formula & system & functional & remark & principal ¹⁴N hyperfine value (smallest in size) [MHz] & principal ¹⁴N hyperfine value (middle in size) [MHz] & principal ¹⁴N hyperfine value (largest in size) [MHz] & core-polarization part of the isotropic ¹⁴N hyperfine coupling [MHz] \\
\hline
aluminum nitride & H–Sc complex (H_i–Sc_Al), charge 0, spin 1/2, about Cs symmetry, nucleus: N with 3 Al at 1.87 to 1.88 Å, 1 Sc at 2.11 Å and 1 H at 2.15 Å, 2.15 Å from the atom with the most spin & DFT-HSE06 & this charge is never the stable one & 6.50 & 6.55 & 17.7 & -3.37 \\